Compound & System & Functional & Result \\
\hline
ZrSi2-type HfSi₂ & Ge_Si (next to 4 Hf and 4 Si), 25% Ge & PBE+rVV10L & DOS within ~0.4 eV of EF 0.260 states/eV per atom \\
PdCrSb2 & (10-10) film, about 7 Å thick, with As for the outermost Sb & DFT (PBEsol) & calculated electronic band gap 0.0 eV \\